First-principles data

Q: What does LDA give for HfTiMoNi (P4mm) (remark: doubtful)?
A: The mean Fermi velocity is 3.106 10⁵ m/s.

Task: estimate the HISS+SOC result for BaCa (Fd-3m) (on the lattice of BaSr) (remark: doubtful).
Answer: mean Fermi velocity 2.991 10⁵ m/s

Task: estimate the vdW-DF result for CuV (P21/m) (remark: doubtful).
Answer: mean Fermi velocity 2.716 10⁵ m/s

Task: estimate the BLYP result for AuCa2Sn (P4/mmm) (remark: doubtful).
Answer: mean Fermi velocity 7.104 10⁵ m/s

Q: What does HSEsol give for Ca2AgIn (P4/mmm) (remark: doubtful)?
A: The mean Fermi velocity is 4.777 10⁵ m/s.

Task: estimate the N12-SX result for IrPt3 (P4/mmm).
Answer: mean Fermi velocity 5.699 10⁵ m/s

Task: estimate the r2SCAN result for Ba2CuIr (R3m) (+0.75% biaxial strain parallel to (0001)) (remark: doubtful).
Answer: mean Fermi velocity 2.694 10⁵ m/s

Task: estimate the r2SCAN result for WMoRh2 (Pmmm) (remark: doubtful).
Answer: mean Fermi velocity 6.205 10⁵ m/s

Q: What does SOGGA give for InMgPt2 (P4/mmm) (remark: doubtful)?
A: The mean Fermi velocity is 9.482 10⁵ m/s.

Task: estimate the HSE06 result for MgPd2Al (Fm-3m) (remark: doubtful).
Answer: mean Fermi velocity 11.33 10⁵ m/s

Q: What does OFR2 give for beta-SiZr (+2% biaxial strain parallel to (010)) (remark: doubtful)?
A: The mean Fermi velocity is 4.143 10⁵ m/s.

Q: What does mTASK give for SnTe (P42/mmc) (with the lattice vectors of PtTe)?
A: The mean Fermi velocity is 8.363 10⁵ m/s.

Q: What does r2SCAN give for 1T-SiTe2 (ε = +2% along [11-20], all other strain components zero)?
A: The mean Fermi velocity is 4.750 10⁵ m/s.

Task: estimate the BEEF-vdW result for ZrZn (P4/mmm) (remark: doubtful).
Answer: mean Fermi velocity 2.901 10⁵ m/s, Drude plasma energy (mean over directions) 1.895 eV, Drude plasma energy (in the basal plane) 1.884 eV, Drude plasma energy (along c) 1.918 eV, resistivity times mean free path, ρλ (mean over directions) 53.90 10⁻¹⁶ Ω m² and resistivity times mean free path, ρλ (in the basal plane) 54.93 10⁻¹⁶ Ω m²

Task: estimate the LDA result for ScAgZnAl (F-43m) (+2% biaxial strain in the (001) plane).
Answer: mean Fermi velocity 7.593 10⁵ m/s, energy relative to the unstrained cell 3.205 meV/atom and mean in-plane stress, positive in tension 1.924 GPa

Q: What does HSE06 give for Ca3Mg (Pm-3m) (remark: doubtful)?
A: The mean Fermi velocity is 5.034 10⁵ m/s.